Relaxed structures from a DFT study of Au on Si's site next to Sn on Si's site in Si (Fd-3m)

They can include metastable forms and reference structures, such as a clean host or a free molecule. Learned potentials proposed many of the starting structures, and made any amorphous part.

A periodic cell (AuSi254Sn, net moment 1 μB), relaxed in r2SCAN:
256
Lattice="-10.8885 10.8885 10.8885 10.8885 -10.8885 10.8885 10.8885 10.8885 -10.8885" pbc="T T T"
Si 9.531 9.53 -9.527
Si 10.9 8.178 -8.164
Si 8.17 10.889 -8.165
Si 9.542 6.822 -6.803
Si 8.159 8.169 -5.453
Si 10.891 5.446 -5.445
Si 5.447 5.456 -5.443
Si 8.166 13.609 -5.448
Si 5.444 16.317 -5.44
Si 4.089 4.09 -4.082
Si 9.532 4.085 -4.081
Si 14.97 4.08 -4.082
Si 6.803 6.812 -4.081
Si 12.247 6.804 -4.081
Si 9.513 9.528 -4.095
Si 6.792 12.25 -4.096
Si 4.081 14.961 -4.079
Si 16.335 2.724 -2.722
Si 2.72 5.446 -2.722
Si 8.158 5.44 -2.725
Si 13.604 5.437 -2.721
Si 5.44 8.168 -2.721
Si 10.865 8.161 -2.737
Si 2.721 10.886 -2.721
Si 8.144 10.887 -2.743
Si 5.442 13.605 -2.72
Si 2.726 16.316 -2.709
Si 9.533 1.356 -1.352
Si 14.974 1.361 -1.362
Si 6.8 4.079 -1.36
Si 12.242 4.072 -1.362
Si 4.082 6.805 -1.361
Si 9.516 6.796 -1.364
Si 1.361 9.524 -1.361
Si 6.8 9.529 -1.362
Si 12.226 9.497 -1.364
Si 4.081 12.247 -1.359
Si 9.493 12.254 -1.392
Si 1.366 14.966 -1.352
Si 14.938 6.806 -1.338
Si 10.838 10.875 -0.054
Si 0.001 0.002 -0.002
Si 10.891 -0.003 0.007
Si 16.335 0.001 0
Si 2.72 2.721 -0.002
Si 8.139 2.692 -0.001
Si 13.609 2.718 -0.001
Si 5.439 5.441 0
Si 10.824 5.379 -0.008
Si 16.321 5.449 0.004
Si 13.461 8.063 0.031
Si 2.72 8.164 0
Si 8.159 8.161 -0.004
Si 0.003 10.89 -0.001
Si 5.442 10.889 0.001
Si 2.725 13.607 0.007
Si 8.157 13.614 -0.005
Si 0.029 16.36 -0.001
Si 4.082 -1.36 1.363
Si 9.523 -1.362 1.363
Si 14.971 -1.36 1.359
Si 6.787 1.343 1.364
Si 1.363 1.359 1.361
Si 12.249 1.358 1.363
Si 17.699 1.36 1.36
Si 9.484 4.039 1.363
Si -1.356 4.077 1.358
Si 4.08 4.079 1.362
Si 14.968 4.078 1.361
Si 12.158 6.706 1.362
Si 1.361 6.8 1.36
Si 6.798 6.801 1.36
Si -1.357 9.53 1.361
Si 4.081 9.528 1.359
Si 9.515 9.524 1.36
Si 1.363 12.249 1.363
Si 6.8 12.255 1.361
Si -1.317 15.014 1.363
Si 4.084 14.975 1.363
Si 1.379 17.711 1.364
Si 5.441 -2.72 2.728
Si 10.883 -2.722 2.726
Si 16.331 -2.72 2.718
Si 2.722 0 2.726
Si 8.16 -0.006 2.726
Si 13.609 -0.001 2.721
Si 0.003 2.719 2.723
Si 5.432 2.71 2.724
Si 10.881 2.713 2.722
Si 16.333 2.719 2.718
Si -2.716 5.437 2.722
Si 2.721 5.44 2.723
Si 8.139 5.417 2.719
Si 13.599 5.428 2.722
Si 10.828 8.102 2.714
Si 0.002 8.165 2.718
Si 5.441 8.168 2.718
Si -2.707 10.9 2.721
Si 2.723 10.889 2.721
Si 8.157 10.886 2.717
Si 0.009 13.617 2.722
Si 5.443 13.616 2.726
Si 2.727 16.338 2.726
Si -2.696 16.36 2.719
Si 4.085 -4.082 4.092
Si 9.523 -4.083 4.09
Si 14.971 -4.078 4.083
Si 1.367 -1.357 4.091
Si 6.803 -1.364 4.092
Si 12.248 -1.361 4.083
Si 17.689 -1.359 4.077
Si -1.356 1.359 4.087
Si 4.079 1.355 4.091
Si 9.524 1.355 4.085
Si 14.969 1.36 4.078
Si 1.362 4.077 4.087
Si 6.788 4.069 4.086
Si 12.244 4.071 4.086
Si 17.694 4.08 4.079
Si -1.359 6.805 4.079
Si 4.08 6.81 4.076
Si 9.485 6.769 4.092
Si 14.973 6.784 4.081
Si 12.175 9.376 4.138
Si -4.064 9.525 4.08
Si 1.362 9.53 4.078
Si 6.799 9.527 4.083
Si 4.083 12.25 4.082
Si 9.531 12.241 4.069
Si -1.35 12.254 4.086
Si -4.047 15.014 4.092
Si 1.366 14.974 4.085
Si 13.608 -2.721 5.445
Si 10.888 -0.002 5.445
Si 16.324 -0.002 5.436
Si 8.164 2.719 5.444
Si 13.609 2.715 5.445
Si 0.001 5.444 5.441
Si 10.883 5.435 5.445
Si 5.441 5.451 5.435
Si -2.708 8.167 5.448
Si 2.723 8.174 5.436
Si 8.155 8.163 5.445
Si 0.006 10.889 5.444
Si 5.443 10.891 5.444
Si 10.884 10.876 5.437
Si -2.713 13.615 5.445
Si 2.723 13.61 5.444
Si 5.446 -5.439 5.458
Si 2.724 -2.721 5.454
Si 8.16 -2.724 5.458
Si 0.005 0.001 5.454
Si 5.442 -0.003 5.454
Si 2.721 2.717 5.454
Si 13.619 8.115 5.476
Si -5.393 10.88 5.476
Si 9.527 -6.805 6.804
Si 6.792 -4.07 6.833
Si 12.248 -4.086 6.803
Si 4.082 -1.36 6.821
Si 9.529 -1.36 6.807
Si 14.969 -1.361 6.805
Si 1.371 1.351 6.827
Si 6.805 1.364 6.808
Si 12.251 1.357 6.805
Si -1.363 4.084 6.8
Si 4.082 4.098 6.793
Si 9.525 4.078 6.808
Si -4.084 6.805 6.796
Si 1.359 6.818 6.792
Si 6.798 6.807 6.807
Si 12.246 6.776 6.829
Si -1.351 9.529 6.809
Si 4.083 9.529 6.804
Si 9.521 9.521 6.806
Si 1.364 12.247 6.805
Si -4.055 12.253 6.829
Si 6.807 12.251 6.803
Si 2.723 5.466 8.145
Si 8.164 -5.442 8.171
Si 5.428 -2.707 8.208
Si 10.886 -2.725 8.167
Si 2.733 -0.011 8.203
Si 8.172 0.006 8.168
Si -0.002 2.724 8.163
Si 5.449 2.746 8.15
Si 10.896 2.722 8.165
Si -2.724 5.446 8.162
Si 8.17 5.453 8.163
Si -5.443 8.164 8.161
Si 0.005 8.169 8.168
Si 5.442 8.17 8.168
Si 10.89 8.166 8.166
Si -8.164 10.885 8.163
Si -2.706 10.884 8.179
Si 2.724 10.889 8.168
Si 8.165 10.889 8.166
Si -5.444 13.608 8.166
Si -0.001 13.603 8.165
Si 6.8 -6.801 9.532
Si 12.249 -6.809 9.521
Si 9.522 -4.079 9.532
Si 4.113 1.386 9.523
Si 9.537 1.368 9.527
Si -4.089 4.087 9.523
Si 1.356 4.118 9.497
Si 6.814 4.094 9.524
Si -6.805 6.807 9.525
Si -1.366 6.811 9.523
Si 4.081 6.81 9.527
Si 9.531 6.81 9.529
Si -9.527 9.529 9.525
Si -4.085 9.526 9.525
Si 1.363 9.529 9.53
Si 6.806 9.528 9.527
Si -6.807 12.248 9.525
Si 6.802 -1.328 9.552
Si 2.735 2.773 10.835
Si 8.168 -8.166 10.884
Si 10.887 -5.446 10.884
Si 8.16 -2.711 10.893
Si 5.545 0.151 10.919
Si 8.231 2.786 10.881
Si -5.446 5.447 10.889
Si -0.004 5.454 10.883
Si 5.449 5.452 10.884
Si -8.158 8.174 10.886
Si -2.726 8.168 10.889
Si 2.721 8.168 10.889
Si 8.17 8.171 10.888
Si -5.453 10.88 10.886
Au 4.24 -1.518 11.967
Si 1.267 1.455 12.09
Si 6.808 -4.087 12.25
Si -1.377 4.099 12.241
Si 4.086 4.096 12.249
Si 1.355 6.811 12.249
Si 6.809 6.812 12.249
Si 6.903 1.453 12.251
Si -4.089 6.811 12.25
Sn 2.734 -0.01 13.56
Si -0.016 2.738 13.598
Si 5.508 2.783 13.602
Si -2.732 5.453 13.614
Si 2.724 5.453 13.606
Si 5.468 -2.748 13.651
Si 4.235 1.437 15.028
Si -4.084 4.087 14.978
Si 1.369 4.079 14.958
Si -2.716 2.719 16.328
Si 2.734 2.727 16.327
Si 0.002 5.437 16.328
Si 4.084 -1.362 17.689
Si 1.373 1.349 17.676
Si 0.005 2.716 19.041
Si -1.357 1.361 20.41

A periodic cell (AuSi254Sn, charge -1), relaxed in r2SCAN:
256
Lattice="-10.8885 10.8885 10.8885 10.8885 -10.8885 10.8885 10.8885 10.8885 -10.8885" pbc="T T T"
Si 10.898 8.179 -8.168
Si 9.543 6.824 -6.807
Si 6.801 14.973 -6.802
Si 8.154 8.166 -5.458
Si 8.162 13.61 -5.448
Si 5.442 16.312 -5.418
Si 9.533 4.086 -4.08
Si 14.972 4.086 -4.081
Si 6.801 6.805 -4.085
Si 12.246 6.807 -4.09
Si 9.502 9.531 -4.105
Si 6.782 12.249 -4.103
Si 4.079 14.958 -4.063
Si 10.857 8.164 -2.756
Si 8.133 10.89 -2.753
Si 5.448 2.722 -2.719
Si 10.892 2.722 -2.718
Si 16.335 2.728 -2.72
Si 2.725 5.438 -2.726
Si 8.162 5.444 -2.722
Si 13.605 5.447 -2.722
Si 5.442 8.166 -2.722
Si 2.722 10.886 -2.723
Si 5.441 13.601 -2.714
Si 2.719 16.309 -2.693
Si 14.973 1.364 -1.36
Si 6.802 4.083 -1.358
Si 12.246 4.084 -1.357
Si 4.08 6.802 -1.363
Si 9.519 6.806 -1.362
Si 14.951 6.82 -1.352
Si 6.802 9.526 -1.363
Si 12.187 9.541 -1.407
Si 4.082 12.242 -1.355
Si 9.483 12.25 -1.405
Si 6.802 14.972 -1.358
Si 9.547 1.361 -1.338
Si 1.364 14.956 -1.341
Si 13.462 8.124 -0.052
Si 10.832 10.911 -0.052
Si 10.901 -0.002 0.015
Si 16.324 0 0.009
Si 2.719 2.723 -0.004
Si 8.158 2.713 0.003
Si 13.611 2.725 0.001
Si 5.442 5.446 0.001
Si 10.862 5.424 0.002
Si 2.723 8.166 -0.001
Si 8.168 8.172 0.005
Si 0.003 10.887 -0.002
Si 5.446 10.887 0.003
Si 2.724 13.6 0.012
Si 8.163 13.611 -0.004
Si 0.014 16.345 0.003
Si 4.084 -1.36 1.361
Si 9.53 -1.365 1.365
Si 14.966 -1.363 1.366
Si 20.414 -1.358 1.359
Si 1.358 1.362 1.358
Si 6.799 1.353 1.362
Si 12.255 1.363 1.368
Si 17.692 1.364 1.359
Si 4.08 4.082 1.358
Si 9.507 4.069 1.365
Si 14.965 4.088 1.367
Si 1.36 6.804 1.357
Si 6.803 6.806 1.36
Si 12.189 6.78 1.381
Si -1.358 9.533 1.365
Si 4.083 9.528 1.36
Si 9.537 9.529 1.364
Si 1.362 12.244 1.367
Si 6.808 12.249 1.364
Si -1.337 14.996 1.365
Si 4.086 14.97 1.364
Si 1.371 17.704 1.362
Si 5.445 -2.722 2.721
Si 2.72 0.001 2.72
Si 8.167 -0.003 2.722
Si 13.608 -0.001 2.725
Si 19.051 0.001 2.72
Si -0.002 2.724 2.72
Si 5.432 2.711 2.72
Si 10.889 2.724 2.723
Si 16.331 2.725 2.721
Si -2.722 5.447 2.727
Si 2.721 5.445 2.719
Si 8.137 5.421 2.725
Si 13.606 5.451 2.726
Si 0.002 8.167 2.721
Si 5.447 8.173 2.719
Si -2.718 10.892 2.724
Si 2.724 10.89 2.724
Si 8.172 10.886 2.721
Si 0.003 13.611 2.724
Si 5.448 13.612 2.725
Si 2.725 16.334 2.722
Si -2.697 16.359 2.724
Si 10.841 8.136 2.76
Si 4.087 -4.084 4.084
Si 1.364 -1.355 4.083
Si 6.809 -1.366 4.083
Si 12.25 -1.367 4.083
Si 17.683 -1.362 4.073
Si -1.364 1.362 4.08
Si 4.077 1.356 4.082
Si 9.53 1.36 4.08
Si 14.964 1.363 4.077
Si 1.361 4.083 4.08
Si 6.785 4.068 4.08
Si 12.245 4.089 4.088
Si -1.355 6.806 4.087
Si 4.082 6.815 4.073
Si 9.487 6.772 4.085
Si 14.951 6.78 4.143
Si 12.205 9.429 4.127
Si -4.037 9.541 4.146
Si 1.361 9.534 4.079
Si 6.808 9.53 4.085
Si -1.359 12.254 4.089
Si 4.086 12.251 4.086
Si -4.046 15.005 4.083
Si 1.364 14.972 4.083
Si 5.448 -5.444 5.448
Si 2.723 -2.722 5.442
Si 8.169 -2.729 5.446
Si 13.608 -2.73 5.444
Si -0.004 0.002 5.441
Si 5.446 -0.002 5.441
Si 10.893 -0.001 5.44
Si 16.317 -0.002 5.431
Si 2.72 2.723 5.441
Si 8.167 2.722 5.438
Si 13.61 2.724 5.444
Si 0.003 5.445 5.442
Si 5.441 5.456 5.43
Si 2.724 8.179 5.434
Si 0.003 10.89 5.447
Si 5.447 10.891 5.448
Si 2.724 13.612 5.446
Si -5.442 16.329 5.445
Si 0.002 16.334 5.441
Si 10.881 5.445 5.452
Si 13.572 8.136 5.491
Si -2.689 8.163 5.476
Si 8.159 8.163 5.45
Si 10.877 10.843 5.455
Si -5.392 10.911 5.5
Si -2.717 13.616 5.452
Si 6.8 -4.077 6.817
Si 12.246 -4.098 6.801
Si 4.079 -1.356 6.801
Si 9.535 -1.364 6.797
Si 14.968 -1.365 6.802
Si 1.355 1.365 6.803
Si 6.808 1.365 6.795
Si 12.252 1.36 6.803
Si -1.364 4.086 6.8
Si 4.079 4.107 6.781
Si 9.526 4.08 6.807
Si -4.082 6.806 6.813
Si 1.363 6.824 6.79
Si 6.798 6.808 6.806
Si 12.247 6.772 6.846
Si -1.339 9.531 6.83
Si 4.085 9.53 6.806
Si 9.505 9.527 6.827
Si -4.04 12.25 6.85
Si 1.364 12.251 6.808
Si 6.811 12.254 6.807
Si 5.451 2.756 8.127
Si 2.719 5.47 8.141
Si 8.167 -5.445 8.166
Si 5.433 -2.707 8.178
Si 10.887 -2.729 8.164
Si 2.72 0.003 8.162
Si 8.18 0.006 8.152
Si -0.008 2.728 8.161
Si 10.894 2.722 8.165
Si -2.722 5.444 8.17
Si 8.166 5.45 8.166
Si -5.449 8.172 8.164
Si 0.013 8.166 8.179
Si 5.44 8.166 8.172
Si 10.882 8.163 8.173
Si -2.692 10.89 8.2
Si 2.724 10.889 8.17
Si 8.149 10.886 8.183
Si 9.526 -9.523 9.521
Si 6.797 -6.789 9.535
Si 12.244 -6.809 9.519
Si 9.516 -4.077 9.532
Si 12.249 -1.366 9.524
Si 6.816 -1.341 9.516
Si 4.076 1.426 9.474
Si 9.537 1.365 9.524
Si 1.361 4.117 9.489
Si 6.808 4.09 9.525
Si -6.805 6.806 9.529
Si -1.36 6.805 9.532
Si 4.082 6.802 9.53
Si 9.526 6.808 9.534
Si -4.082 9.526 9.53
Si 1.371 9.527 9.538
Si 6.793 9.529 9.54
Si -6.808 12.249 9.524
Si 5.534 0.164 10.799
Si 2.696 2.757 10.843
Si 10.885 -10.886 10.885
Si 8.164 -8.16 10.886
Si 5.429 -5.424 10.903
Si 10.885 -5.444 10.884
Si 8.154 -2.707 10.9
Si 8.206 2.756 10.882
Si -5.446 5.446 10.89
Si -0.001 5.44 10.886
Si 5.437 5.434 10.895
Si -8.164 8.173 10.886
Si -2.723 8.166 10.891
Si 2.723 8.16 10.895
Si 8.16 8.166 10.893
Si -5.448 10.887 10.886
Si 1.352 1.348 12.114
Si 9.525 -6.803 12.249
Si 6.796 -4.069 12.27
Sn 4.048 -1.257 12.284
Si 6.858 1.426 12.257
Si -1.354 4.071 12.251
Si 4.081 4.06 12.251
Si -4.081 6.803 12.252
Si 1.361 6.795 12.253
Si 6.803 6.802 12.25
Si 0.028 2.682 13.571
Si 5.49 2.757 13.637
Si -2.719 5.438 13.607
Si 2.724 5.428 13.608
Si 0 8.158 13.613
Si 5.437 8.16 13.609
Si 5.497 -2.765 13.759
Au 2.5 0.204 13.832
Si -1.333 1.342 14.964
Si 4.219 1.348 14.98
Si 1.377 4.04 14.955
Si -4.075 4.08 14.977
Si -1.357 6.791 14.975
Si 4.079 6.795 14.971
Si -2.705 2.709 16.321
Si 2.761 2.681 16.304
Si 0.014 5.417 16.318
Si 4.08 -1.36 17.684
Si 1.368 1.342 17.665
Si -1.358 4.076 17.69
Si 4.081 4.071 17.686
Si 2.723 -0.002 19.049
Si 0.011 2.708 19.038
Si 1.359 -1.358 20.413
